| Formula | Symmetry | Functional | Remark | Enthalpy of mixing ΔH_mix from the R3m end members Ti2VTa2C5 and Hf2VTa2C5 [meV atom⁻¹] |
|---|---|---|---|---|
| HfTiVTa2C5 | Pm, monoclinic | r²SCAN+SOC | doubtful: it includes the strain energy of another functional's geometry | 11.12 |